First-principles data

Q: What does r2SCAN give for Ag<sub>5</sub>Au<sub>5</sub>Sn<sub>2</sub> (space group No. 12)?
A: The average imaginary part of the interband relative permittivity (800–2500 nm) is 51.

Q: What does r2SCAN give for Hf<sub>2</sub>RhIrGe<sub>2</sub> (space group No. 26)?
A: The average imaginary part of the interband relative permittivity (800–2500 nm) is 20.

Q: What does r2SCAN give for Sr<sub>3</sub>Mg<sub>3</sub>Ga<sub>8</sub> (space group No. 71)?
A: The average imaginary part of the interband relative permittivity (800–2500 nm) is 29.

Q: What does r2SCAN give for Ni<sub>2</sub>Sc<sub>3</sub>B<sub>2</sub>N<sub>3</sub> (space group No. 139)?
A: The average imaginary part of the interband relative permittivity (800–2500 nm) is 11.

Q: What does r2SCAN give for Hf<sub>2</sub>ZnAs (space group No. 11)?
A: The average imaginary part of the interband relative permittivity (800–2500 nm) is 21.

Q: What does r2SCAN give for ordered Hf<sub>0.25</sub>Ti<sub>0.75</sub> (space group No. 59)?
A: The average imaginary part of the interband relative permittivity (800–2500 nm) is 40.

Q: What does r2SCAN give for Zr<sub>3</sub>Pt<sub>3</sub>In<sub>2</sub>Al (space group No. 38)?
A: The average imaginary part of the interband relative permittivity (800–2500 nm) is 21.

Q: What does r2SCAN give for YPd<sub>6</sub>Au<sub>2</sub> (space group No. 136)?
A: The average imaginary part of the interband relative permittivity (800–2500 nm) is 32.

Q: What does r2SCAN give for Y<sub>2</sub>PtAl<sub>8</sub> (space group No. 123)?
A: The average imaginary part of the interband relative permittivity (800–2500 nm) is 23.

Task: estimate the r2SCAN+rVV10 result for BaRhBiSb (space group Cmcm).
Answer: average imaginary part of the interband relative permittivity (800–2500 nm) 25

Task: estimate the r2SCAN result for Y2Ru2Sn2C (space group C2/m).
Answer: average imaginary part of the interband relative permittivity (800–2500 nm) 25

Task: estimate the r2SCAN result for VCuSb (space group No. 129).
Answer: average imaginary part of the interband relative permittivity (800–2500 nm) 22

Task: estimate the r2SCAN+rVV10 result for ZrNbTe4 (space group C2/m).
Answer: average imaginary part of the interband relative permittivity (800–2500 nm) 17

Q: What does r2SCAN give for V<sub>5</sub>As (space group No. 65)?
A: The average imaginary part of the interband relative permittivity (800–2500 nm) is 51.

Q: What does r2SCAN give for Ho2Ru3Ge5 (space group Ibam)?
A: The average imaginary part of the interband relative permittivity (800–2500 nm) is 25.

Task: estimate the r2SCAN result for Co<sub>6</sub>RhIr (space group No. 187).
Answer: average imaginary part of the interband relative permittivity (800–2500 nm) 39

Q: What does r2SCAN give for La<sub>2</sub>RhPd<sub>2</sub> (space group No. 38)?
A: The average imaginary part of the interband relative permittivity (800–2500 nm) is 25.

Q: What does r2SCAN+rVV10 give for As1 La4 N1 Se2 (space group P2/m)?
A: The average imaginary part of the interband relative permittivity (800–2500 nm) is 10.

Q: What does r2SCAN give for Sc<sub>4</sub>GeSe<sub>3</sub> (space group No. 139)?
A: The average imaginary part of the interband relative permittivity (800–2500 nm) is 6.7.

Task: estimate the r2SCAN result for PtAu (space group No. 166).
Answer: average imaginary part of the interband relative permittivity (800–2500 nm) 35

Task: estimate the r2SCAN result for W3Mo5 (space group Pmm2).
Answer: average imaginary part of the interband relative permittivity (800–2500 nm) 21

Q: What does r2SCAN give for Ta2Nb2C3 (space group C2/m)?
A: The average imaginary part of the interband relative permittivity (800–2500 nm) is 31.

Q: What does r2SCAN give for MgPd<sub>3</sub>Sb (space group No. 10)?
A: The average imaginary part of the interband relative permittivity (800–2500 nm) is 35.

Q: What does r2SCAN give for HfTa2 (space group P63/mmc)?
A: The average imaginary part of the interband relative permittivity (800–2500 nm) is 46.